Computed values

1. trigonal MgZn3S2Se2 in P3m1, (11-20) surface, slab thickness = 7.8 Å: PBEsol electron affinity 3.6 eV
2. TiGe2O6 in C2, (001) surface, 17.6 Å film: HSE06 electron affinity 3.7 eV
3. orthorhombic Au2S3 in Fdd2, (0 1 0) surface, slab thickness = 10.6 Å: PBEsol electron affinity 4.9 eV
4. SnSi in Pmma, (100) surface, 10.5 Å film, hydrogen-capped: LDA electron affinity 3.7 eV
5. trigonal Sc2Ge2S5 in P-3m1, 2D sheet, layer count 2: rev-vdW-DF2 electron affinity 5.2 eV
6. KCdSb in P4/nmm, (100) surface, 11.9 Å film: r2SCAN+D4 electron affinity 3.0 eV
7. trigonal GaAlAsSb in P3m1, (11-20) surface, slab thickness = 6.3 Å: PBE electron affinity 4.4 eV
8. tetragonal Al3PAs2 in I-4m2, (1 0 0) surface, slab thickness = 6.0 Å: r²SCAN electron affinity 5.0 eV
9. orthorhombic ordered In0.5Ga0.5P in Pmn21, (1 0 0) surface, slab thickness = 6.1 Å: PBE electron affinity 4.3 eV
10. monoclinic WTiO4 in P21/c, (0 0 1) surface, slab thickness = 9.8 Å: PBE electron affinity 4.6 eV
11. trigonal InGaNSb in P3m1, (11-20) surface, slab thickness = 5.8 Å: RPBE+D3 electron affinity 4.4 eV
12. monoclinic InGaO3 in C2/m, (100) surface, 19.1 Å film: PBEsol+D3 electron affinity 5.2 eV